{"formula": "RuTiGe", "sg": "P-62m, #189", "xc": "r2SCAN", "hyperbolic bandwidth [eV]": 0.00, "C* (CIE L*C*h)": 3, "lightness L*": 81, "a* (+ red, − green)": -3, "b* color value (+ yellow, − blue)": 1, "minimum plasma energy over polarizations [eV]": 2.09}
{"formula": "AuY8P3S4", "sg": "R-3m, #166", "xc": "r2SCAN", "hyperbolic bandwidth [eV]": 0.00, "C* (CIE L*C*h)": 6, "lightness L*": 57, "a* (+ red, − green)": 4, "b* color value (+ yellow, − blue)": -5, "minimum plasma energy over polarizations [eV]": 2.24}
{"formula": "Mg2Ga", "sg": "Pnnm", "xc": "r2SCAN", "hyperbolic bandwidth [eV]": 0.00, "C* (CIE L*C*h)": 1, "lightness L*": 92, "a* (+ red, − green)": 0.00, "b* color value (+ yellow, − blue)": -1, "minimum plasma energy over polarizations [eV]": 6.71}
{"formula": "PtMnAs", "sg": "F-43m, #216", "xc": "r2SCAN", "hyperbolic bandwidth [eV]": 0.00, "C* (CIE L*C*h)": 5, "lightness L*": 69, "a* (+ red, − green)": -3, "b* color value (+ yellow, − blue)": -5, "minimum plasma energy over polarizations [eV]": 4.65}